Calculated properties

crystal; symmetry; theory; result
PtNi2CoSc4; R-3m; DFT-r2SCAN; ρλ figure of merit along the worst transport axis 44.3 ×10⁻¹⁶ Ω m²
PtPdLa2Sb2; P3m1; r2SCAN+rVV10; "mean Bader charge on lanthanum atoms 1.63 e; mean Bader charge on palladium atoms -0.84 e; mean Bader charge on platinum atoms -1.25 e; mean Bader charge on antimony atoms -0.58 e"